{"formula": "Hf6Nb2CrIn3", "sg": "Cmmm, No. 65", "xc": "PET-OMat-S (machine-learned potential)", "lowest optical phonon at the zone centre (negative if imaginary) [cm⁻¹]": 53.27}